DFT (r2SCAN) predicts that CaAuCd3 (I4mm) has a calculated band gap of 0.00 eV.

DFT (LDA) gives MgHfN2 (P3m1) ((11-20) biaxial strain, ε = -0.5%) a calculated band gap of 2.31 eV.

optB88-vdW gives NaYSSe (R3m) (applied [0001]–[1-100] shear of +1.5%) a calculated band gap of 1.98 eV.

v2-sregTM gives MgZr2ScRu2 (P4mm) a calculated band gap of 0.00 eV.

HISS gives Sr2Ni2SnSi3 (Cm) a calculated band gap of 0.00 eV.

DFT-PBEsol gives Ga4AlAs5 (I-4) a calculated band gap of 0.69 eV. Experimentally, Al0.2Ga0.8As (alloy, F-43m) has a band gap of 1.7 eV (film, host layers of quantum well solar cell).

DFT (LDA) gives Ru4Pd4Ni (I4/mmm) a calculated band gap of 0.00 eV.

hybrid DFT (HSE06) gives Y3RuSn3Ge2 (P-62m) (-0.75% uniaxial strain along [1-100]) a calculated band gap of 0.00 eV.

rSCAN gives osmium tetroxide (OsO4) (I-42m) (2 GPa) a calculated band gap of 3.41 eV.

HSE06+D3(BJ) predicts that XeC2O4F2 (C2/m) (1.5 GPa) has a calculated band gap of 5.32 eV.

hybrid DFT (HSE06) predicts that Zn7Se5Te2 (R3m) has a calculated band gap of 1.51 eV.

DFT-PBEsol gives YGa6As7 (R3m) a calculated band gap of 0.34 eV.

rSCAN predicts that Pd3In (Pm-3m) ((110) biaxial strain, ε = +2.4%) has a calculated band gap of 0.00 eV.

HSEsol predicts that Co4SiGe (Pmc21) (remark: doubtful: the cell isn't fully relaxed) has a calculated band gap of 0.00 eV.

DFT (r2SCAN) predicts that Ca7Bi3O2 (I4/mmm) ((001) biaxial strain, ε = +1.6%) has a calculated band gap of 0.00 eV.

TPSSh gives Mg2CdZnTe4 (Cm) a calculated band gap of 2.20 eV.

hybrid DFT (HSE06) predicts that Hg3PbTe4 (P-43m) has a calculated band gap of 0.42 eV.

hybrid DFT (HSE06) gives BaBe2ZnB2O6F2 (P-3) a calculated band gap of 7.13 eV.

vdW-DF gives Pd3Al (I4/mmm) a calculated band gap of 0.00 eV.

hybrid DFT (HSE06) predicts that bismuth monotelluride (BiTe) (Fm-3m) ((001) biaxial strain, ε = -1.5%) has a calculated band gap of 0.00 eV.

HSE12 predicts that TaW3Co8 (P-4m2) has a calculated band gap of 0.00 eV.

GAM predicts that Ta4VW (P4mm) has a calculated band gap of 0.00 eV.

hybrid DFT (HSE06) predicts that HfFeCd4 (F-43m) (on the lattice of HfFeZn4) has a calculated band gap of 0.58 eV.

hybrid DFT (HSE06) predicts that Ag2GeSiTe4 (Fmm2) (+2% strain applied along the [001] axis) has a calculated band gap of 0.64 eV.